{"formula": "TlCdRhCl6", "sg": "P312", "xc": "r2SCAN+rVV10", "energy separation between the two highest valence bands [eV]": 0.11}
{"formula": "K3ErSi3O8(OH)2", "sg": "Pnma, #62", "xc": "r2SCAN", "energy separation between the two highest valence bands [eV]": 0.00}
{"formula": "NASICON-type AgSn2(PO4)3", "xc": "r2SCAN", "energy separation between the two highest valence bands [eV]": 0.00}
{"formula": "SrSmCuS3", "sg": "Pnma", "xc": "r2SCAN", "energy separation between the two highest valence bands [eV]": 0.00}
{"formula": "Cs2Cd3F8", "sg": "C2/m", "xc": "r2SCAN", "energy separation between the two highest valence bands [eV]": 0.17}
{"formula": "RbNaTeCl6", "sg": "P312, #149", "xc": "r2SCAN+rVV10", "energy separation between the two highest valence bands [eV]": 0.81}
{"formula": "K3NdSm2Se6", "sg": "C2/m, #12", "xc": "r2SCAN+rVV10", "energy separation between the two highest valence bands [eV]": 0.00}
{"formula": "C12H19N3O3", "sg": "P21", "xc": "r2SCAN+rVV10", "energy separation between the two highest valence bands [eV]": 0.00}
{"formula": "C10H2N4O8Pb3", "sg": "C2/c, #15", "xc": "r2SCAN+rVV10", "energy separation between the two highest valence bands [eV]": 0.00}
{"formula": "Li2MgSnS4", "sg": "I-4", "xc": "r2SCAN", "energy separation between the two highest valence bands [eV]": 0.00}
{"formula": "arsenic trisulfide", "sg": "Pnma, #62", "xc": "r2SCAN+rVV10", "energy separation between the two highest valence bands [eV]": 0.00}
{"formula": "MgGeAs2", "sg": "I-42d", "xc": "r2SCAN", "energy separation between the two highest valence bands [eV]": 0.14}
{"formula": "C10H8N2O5", "sg": "Ima2", "xc": "r2SCAN+rVV10", "energy separation between the two highest valence bands [eV]": 0.04}
{"formula": "LiTl3F6", "sg": "Fm-3m, #225", "xc": "r2SCAN", "energy separation between the two highest valence bands [eV]": 0.00}
{"formula": "Rb3VSe4", "sg": "I-43m", "xc": "r2SCAN+rVV10", "energy separation between the two highest valence bands [eV]": 0.00}
{"formula": "K2P3", "sg": "Fddd, #70", "xc": "r2SCAN+rVV10", "energy separation between the two highest valence bands [eV]": 0.00}
{"formula": "PtBr", "sg": "R-3m", "xc": "r2SCAN+rVV10", "energy separation between the two highest valence bands [eV]": 0.85}
{"formula": "C9H14N2O2", "sg": "P2_1, #4", "xc": "r2SCAN+rVV10", "energy separation between the two highest valence bands [eV]": 0.02}
{"formula": "C13H9BrN2", "sg": "P-1, #2", "xc": "r2SCAN+rVV10", "energy separation between the two highest valence bands [eV]": 0.01}
{"formula": "C15H26Br2N2Zn", "sg": "P1", "xc": "r2SCAN+rVV10", "energy separation between the two highest valence bands [eV]": 0.29}
{"formula": "KNaHfCl6", "sg": "P-31c, #163", "xc": "r2SCAN+rVV10", "energy separation between the two highest valence bands [eV]": 0.00}
{"formula": "C11H16ClNO3", "sg": "P-1, #2", "xc": "r2SCAN+rVV10", "energy separation between the two highest valence bands [eV]": 0.19}
{"formula": "Rb4Ce3S8", "sg": "R-3m, #166", "xc": "r2SCAN+rVV10", "energy separation between the two highest valence bands [eV]": 0.24}
{"formula": "C5H3AgBrNO3S", "sg": "C2/c, #15", "xc": "r2SCAN+rVV10", "energy separation between the two highest valence bands [eV]": 0.00}